Computed values

According to r²SCAN+rVV10, He_i in HgMgSe4Zn2 [I-42m, No. 121] has a binding energy of one added He atom of -0.52 eV, a volume that one added He atom takes up of 3.7 Å³ and a change of the cell's net moment with one He atom added of 0.00 μB.

At the DFT (r2SCAN) level, He_i in Nb3Rh [Pm-3n, No. 223] (remark: in a cell of 16 atoms) shows a binding energy of one added He atom of -3.66 eV and a volume that one added He atom takes up of 5.3 Å³.

According to DFT (r2SCAN), He_i in Cu4Hf3Si2 [P-62m, No. 189] has a binding energy of one added He atom of -3.59 eV, a volume that one added He atom takes up of 6.7 Å³ and a change of the cell's net moment with one He atom added of 0.00 μB.

According to DFT (r2SCAN), He_i in monoclinic BiO3Sr has a binding energy of one added He atom of -1.04 eV, a volume that one added He atom takes up of 3.5 Å³ and a change of the cell's net moment with one He atom added of 0.00 μB.

According to r²SCAN+rVV10, He_i in Ag2CuSbTe4 [I-42m, No. 121] has a binding energy of one added He atom of -0.44 eV, a volume that one added He atom takes up of 4.1 Å³ and a change of the cell's net moment with one He atom added of 0.00 μB.

According to DFT (r2SCAN), He_i in GaIr3Np2 [P63/mmc, No. 194] has a binding energy of one added He atom of -3.09 eV, a volume that one added He atom takes up of 7.1 Å³ and a change of the cell's net moment with one He atom added of 0.21 μB.

According to DFT (r2SCAN), He_i in N6Sc5Ta [C2/m, No. 12] has a binding energy of one added He atom of -3.50 eV, a volume that one added He atom takes up of 5.1 Å³ and a change of the cell's net moment with one He atom added of 0.00 μB.

At the DFT (r2SCAN) level, He_i in PdTi2W [P4/mmm, No. 123] (remark: in a cell of 16 atoms) shows a binding energy of one added He atom of -3.01 eV and a volume that one added He atom takes up of 7.2 Å³.